DFT results

NbRu5Al4 [P4/mmm, no. 123]
functional: revTPSS
density of states within about 0.2 eV of the Fermi energy: 0.631 states/eV per atom

Li2Ba2BiAs [P-6m2, no. 187]
functional: B1WC
calculated band gap E_g: 1.30 eV

Ti6CuRu2Zn3 [Cmmm]
functional: r2SCAN+rVV10
ΔH_f: -0.39 eV/atom

Sc2Rh2TeS [P-4m2, no. 115]
functional: r2SCAN
volume: 19.0 Å³/atom

Mo2SiGe [Amm2, no. 38]
functional: HSE06
remark: doubtful: it includes the strain energy of another functional's geometry
ΔH_f: -0.14 eV/atom

Ga4AlP2As3 [R3m, no. 160]
functional: r2SCAN
hole eff. mass (directional harmonic avg.): 0.186 m0

SrCaZr2O6 [Imm2]
functional: LDA
volume: 13.0 Å³/atom

Be5CdTe6 [P31m]
functional: r2SCAN
lattice parameter a: 7.086 Å
c: 6.741 Å
crystallographic density D_x: 5.229 g/cm³
average nearest-neighbor distance: 2.477 Å
average distance from Be to its 4 nearest neighbors: 2.466 Å

NaKCd2As2 [P4mm, no. 99]
functional: PET-OMAD-S (machine-learned potential)
shear modulus (VRH average): 14.53 GPa
aggregate Young's modulus Y (VRH): 37.09 GPa
c11: 64.50 GPa
c12: 13.92 GPa
c13: 16.91 GPa
c33: 34.14 GPa

Na2TaSBr5 [I4mm, no. 107]
functional: PBEsol
remark: doubtful
effective mass of electrons: 0.88 m0

TiWVC3 [P3m1, no. 156], -1% biaxial strain in the (10-10) plane
functional: PBEsol
lowest zone-center optical phonon frequency (negative if imaginary): 124.5 cm^-1

Cd4SSeTe2 [Cm, no. 8]
functional: HSE06
calculated minimum direct band gap: 0.955 eV